Calculated properties

- hydroxylated m-HfO₂(-111) (2.3 terminal OH/nm², 2.3 bridging OH/nm²), MoO2Cl2 adsorbed on a full inhibitor layer of (dimethylamino)trimethylsilane (bound by SiMe3(NMe2) + H* → SiC3H9* + C2H7N; 3.1 per nm²), 1.31 nm² cell, gas at 10 Pa: transition-state theory on r2SCAN+rVV10 (remark: not checked against measurements; with estimated vibrations) log10 of the equilibrium fractional coverage by the intact molecule, ignoring reactions (400 °C) -10.5